First-principles data

rhombohedral V2O3 (10-11) surface, 4.0 Å thick film; r2SCAN+D3(BJ); surface energy: 1.93 J/m²
ZrAu2, (100) film, approximately 7 Å thick, with Ag on the outermost Au sites; DFT-HSE06; work function: 3.69 eV
B3PAsSb (010) surface in No. 8, 5.1 Å thick film; MS1 (remark: doubtful: it includes the strain energy of another functional's geometry); surface energy: 1.49 J/m²
Ba5SnGe2 in No. 69, Ca-for-Ba substitution (CaBa) (14-fold site), 1 out of 20; DFT-HSE06; substitution energy: -0.05 eV
HfTiAsP in No. 186, Te-for-P substitution (TeP), 1 out of 8; DFT-PBEsol; substitution energy: 2.28 eV
Hf2TiS6, sheet; HISS; electron affinity: 5.22 eV
ZrTa2Ir9 in P4/mmm, neutral Ir vacancy (site 3 of 4), 24-atom cell; r2SCAN+SOC; density of states within about 0.4 eV of the Fermi level: 0.569 states/eV per atom
BaMg5Ga2 in No. 71, neutral Ba vacancy defect (VBa), 32-atom simulation cell, with respect to the elemental phases; SCAN (remark: doubtful: it includes the strain energy of another functional's geometry); formation energy: 3.17 eV
AgSbS in No. 62, P-for-S substitution (PS), 1 out of 8; DFT-HSE06; theoretical widest gap near the Fermi level: 0.337 eV; theoretical gap between filled and empty levels: 0.000 eV
VB in Pnma, neutral V vacancy, 32-atom cell; DFT-HSE06; density of states within about 0.4 eV of the Fermi level: 0.268 states/eV per atom
Hf2ZnSi in P21/m, (010) surface, 9.2 Å film; DFT-r2SCAN; surface energy: 2.21 J/m²
Ti3VO8 in No. 21; DFT-PBEsol; volume: 11.2 Å³ per atom
Mg5Zn in Pmmm, Al substituting for Zn, 1 in 12; DFT-PBEsol; density of states within about 0.4 eV of the Fermi level: 0.391 states/eV per atom
alpha-TeO2 in P41212; DFT (LDA); theoretical widest gap near the Fermi level: 2.940 eV; theoretical gap between filled and empty levels: 2.940 eV [experimental value: optical gap 3.75 eV (α)]
InGaSe3 in No. 12, neutral antisite Ga on the In sublattice (GaIn), 30 atoms per supercell; r2SCAN+D3(BJ); theoretical widest gap near the Fermi level: 1.022 eV; theoretical gap between filled and empty levels: 1.022 eV
Ca2MgCu4 in No. 140; DFT-r2SCAN; volume: 20.5 Å³ per atom